First-principles data

The (001) facet of orthorhombic InLa6N3 [#38] was studied in DFT-PBE, where its surface energy per unit area equals 0.46 J/m².
Within DFT (r2SCAN), tetragonal AlZrSi [#141] is found to have a density of 4.64 g/cm^3, a decomposition energy ΔE_d (compound minus competing phases) of 108 meV per atom, an E_coh of 5.21 eV atom⁻¹ and a DOS at the Fermi level of 0.41 per eV per atom.
GaAs with 10^20.4 zinc dopant atoms per cubic centimetre, synthesized at 1000 °C with the anion share set to 0.5 was studied in VASP (PBEsol with hybrid band edges), where its log10 p (cm^-3) equals 20.21, its E_A − E_V equals 0.0223 eV and its supersaturation Δμ equals 0.0367 eV.
Within r²SCAN+rVV10, Rh(AsF6)F2 [P-1] is found to have a density of 4.18 g/cm^3, a decomposition energy ΔE_d (compound minus competing phases) of 17 meV per atom and an E_coh of 3.66 eV atom⁻¹.
Within our DFT code (r²SCAN), Mg/O co-doped cubic GaN (10^16.2 cm⁻³ Mg, 10^16.4 cm⁻³ O) annealed at 975 °C after growth at 1200 °C, anion share 1 and a hydrogen pressure of 10^0 bar (remark: hydrogen from H2 or its compound with the anion, whichever gives it the lower chemical potential) is found to have an E_F at room temperature of 1.78 eV and an E_A − E_V of 0.127 eV.
Within DFT (r2SCAN), orthorhombic LaTeCl [#62] is found to have a total magnetic moment per atom of 0.00 μB/atom.
Within G0W0 from r²SCAN, cubic Li2O (lithium oxide) [#225] (start: r²SCAN) is found to have a minimum over k of E_c(k) − E_v(k) in r2SCAN-based G0W0 of 8.72 eV and an energy of the minimum direct gap above E_g in r²SCAN-based G₀W₀ of 0.52 eV.
Within Quantum ESPRESSO (PBE, charged gate), Br|Si3|CN at +1.5% strain with 17×10¹² holes per cm² is found to have a Stark-induced change in the band gap of 21 meV and a capacitance-equivalent oxide thickness of 1.38 nm.
rhombohedral RbBiF6 (rubidium hexafluorobismuthate) [#148] was studied in hybrid DFT (HSE06), where its calculated E_gap equals 5.28 eV.
tetragonal PtCsGe3 [#107] was studied in r²SCAN+rVV10, where its E_f equals -0.17 eV atom⁻¹.
rhombohedral GeSi4O25As6 [#148] was studied in DFT (r2SCAN), where its E_f equals -1.85 eV atom⁻¹.
Within our DFT code (r²SCAN), a crystal of ZnTe grown under hydrogen at 10^0 bar, anion share 0 and a temperature of 1000 °C, with phosphorus doping of 10^19.3 per cm³ is found to have a log10 p (cm^-3) of 19.30 and a supersaturation Δμ of -0.572 eV.
Within r²SCAN+rVV10, tetragonal Tl2TeI4 [#139] is found to have a total magnetic moment per atom of 0.00 μB/atom.
Within r²SCAN+rVV10, the (010) facet of orthorhombic InCl (indium(I) chloride) [#63] is found to have a surface energy per unit area of 0.13 J/m².
AlN: AlN with 1 C, 2 Sc and 1 H added, and 2 Al and 1 N removed, in charge state +1, structure 1289a7 was studied in our DFT code (PBEsol), where its net change in energy since the start equals -1.09 eV.
Within r²SCAN+rVV10, trigonal IrLiSe2 [#164] is found to have a density of 8.32 g/cm^3, a decomposition energy ΔE_d (compound minus competing phases) of 19 meV per atom and an E_coh of 4.40 eV atom⁻¹.
tetragonal AlGa2Zr [#119] was studied in DFT (r2SCAN), where its bulk modulus B_0 equals 111 GPa.
orthorhombic AuPtMg [#62] was studied in DFT (r2SCAN), where its E_f equals -0.59 eV atom⁻¹.
tetragonal InLa4 [#87] was studied in r²SCAN+rVV10, where its total magnetic moment per atom equals 0.00 μB/atom.
Within r²SCAN+rVV10, the (10-14) surface of CdZnSeS [R3m] is found to have a surface energy per unit area of 0.72 J/m².
Within DFT (r2SCAN), rhombohedral BaCO3 (barium carbonate) [#160] is found to have a total magnetic moment per atom of 0.00 μB/atom.
BiBO3 [P21/c] was studied in DFT (r2SCAN), where its ε_∞ (r2SCAN) equals 4.20.
Within DFT (r2SCAN), hexagonal GaScRa2O5 [#187] is found to have an E_f of -2.93 eV atom⁻¹.
Within DFT (r2SCAN), CoAl3O6 [P2] is found to have a calculated dE_g/d ln V of -1.70 eV, a band gap pressure coefficient of 6.5 meV per GPa and a calculated volume deformation potential of the minimum direct band gap of -1.47 eV.